First-principles data

| crystal | case | functional | remark | E_seg relative to a substitutional site in bulk RuAl (negative if bound) [eV] |
|---|---|---|---|---|
| Ag substituting for Al at the Σ5 (310)[001] symmetric tilt grain boundary in RuAl with the CsCl structure | solute at the most compressed Al site of the GB, 1 atom per 0.84 nm² | r2SCAN | not checked against measurements | 0.15 |